Calculated properties

WSTe [P6̄m2], +2% uniaxial deformation along [11̄00] by PBE+D3(BJ) -> a 3.353 angstrom, lattice parameter c 12.91 angstrom, ρ 9.194 g/cm³, mean nearest-neighbour (NN) spacing 2.568 angstrom, shortest bond length from Te to its first coordination sphere 2.696 angstrom, maximum first-shell bond length around tellurium 2.708 angstrom
anatase HfO2 [I41/amd] by DFT (PBEsol) -> a 3.973 angstrom, lattice parameter c 10.46 angstrom, ρ 8.467 g/cm³, mean nearest-neighbour (NN) spacing 2.048 angstrom, shortest bond length from O to its first coordination sphere 2.048 angstrom, maximum first-shell bond length around oxygen 2.117 angstrom; vs experiment: HfO2 (tetragonal, P42/nmc): density 10.01 g/cm³ (theoretical density)